DFT results

crystal  space group  case  functional  result
orthorhombic O4 Ru1 W1  Cmmm, orthorhombic  -  PW91  bulk modulus 256 GPa
trigonal As1 Ca2 Cl1  P3m1, trigonal  -  LDA  conduction-band effective mass 0.31 mₑ
orthorhombic Bi1 Cl2 Cu1 S1  Cmcm, orthorhombic  neutral S_i center, periodic cell with 30 atoms  PBE+D3(BJ)  largest displacement of a host atom 1.083 Å
monoclinic H2 Li1 N1  C2, monoclinic  neutral V_Li center (14-fold site), relative to the pure elements, supercell of 32 atoms  PET-OMat-S+D3(BJ) (machine-learned potential)  formation energy E_f 3.2 eV
hexagonal C1 Ca1 F1 K1 O3(11-20) surface  P-6m2, hexagonal  5.2 Å slab  r2SCAN  electron affinity 1.3 eV
cubic yttrium platinum antimonide (YPtSb)  F-43m, cubic  (110)-oriented surface, 11.5 Å slab  LAK  WF 3.6 eV
monoclinic F8 Mn3 Ni1  P2/m, monoclinic  neutral Ni_Mn center (site 2 of 2), periodic cell with 24 atoms  PBEsol  largest local magnetic moment (spin contribution) 4.418 μ_B
cubic titanium (Ti)  Fm-3m, cubic  (110)-oriented surface, 5.7 Å slab  r2SCAN  electronic density of states near the Fermi level (within about 0.2 eV) 1.393 states/eV per atom